DFT results

According to PBEsol, with HSE06's band energies, B1 SrO has a relative contribution of acoustic modes to the resistivity of holes, to the nearest 5% of 10 %, a hole transport lifetime τtr of 7 fs, a mobility of holes along the most favourable axis, computed using full matrix elements of 8 cm²/(V s), a p-type Seebeck coefficient magnitude predicted by that model for 10¹⁸ carriers/cm³ of 610 μV K⁻¹, a hole density-of-states effective mass (HSE06 bands) of 3.15 m_0 and a hole mobility weighted by the density-of-states effective mass to the power 3/2 of 44 cm²/(V s).

At the r2SCAN level, a (01-12)-oriented surface of LiMgIn (space group No. 156) shows a surface energy per unit area of 0.56 J/m^2.

According to AMSET without the carriers' screening of phonons (r2SCAN's bands fitted to HSE06's, with spin-orbit coupling), CuCdGaS3 (space group No. 8) has a relative contribution of polar optical phonons to hole scattering in the pure crystal at 600 K of 91 %, an AMSET p-type PF_best/PF_worst at 600 K and the optimal doping for the best axis of 46.4, a p-type PF_max (AMSET, best axis, 600 K) of 24.0 μW/(cm K²), an AMSET-predicted p-type electrical conductivity at a carrier density of 10¹⁹ cm⁻³ and T = 600 K of 18 S/cm and an AMSET-calculated mobility at 600 K for a hole concentration of 10¹⁹ cm⁻³ of 11 cm²/(V s).

At the r2SCAN level, the (102) surface of chalcopyrite LiGaTe2 (space group I-42d) shows a surface energy per unit area of 0.35 J/m^2.

At the HSE06 level, Bi3ScS6 (space group No. 58) shows a magnetization M of 0.00 μB/atom.

According to r2SCAN, CdCN2 (space group R-3m) has a bulk modulus B0 of 99 GPa.

At the LDA against the same mixture relaxed again level, Hf2TiO6 (space group No. 136) (compare: mixture) shows a LDA energy relative to the mixture of competing phases of 73 meV/atom.

At the r2SCAN level, Rb2InGe4As7 (space group No. 8) shows a modulus of rigidity of 17 GPa and a Young's modulus E of 41 GPa.

At the r2SCAN+rVV10 level, a (111)-oriented surface of SbTe3 (space group No. 123) (remark: perhaps lowered by a distortion) shows a surface energy per unit area of 0.29 J/m^2.

According to r2SCAN+rVV10, for the best-conducting or the mean polarisation, PuBi2 (space group No. 63) has a lowest plasmon energy ħω_p (highest-conductivity or averaged polarization) of 14.64 eV.

According to r2SCAN+rVV10, a (10-14)-oriented surface of Co4Ni3 (space group No. 166) has a surface energy per unit area of 2.78 J/m^2.

At the r2SCAN+rVV10 level, a (102)-oriented surface of SbAsSe3 (space group No. 62) shows a surface energy per unit area of 0.25 J/m^2.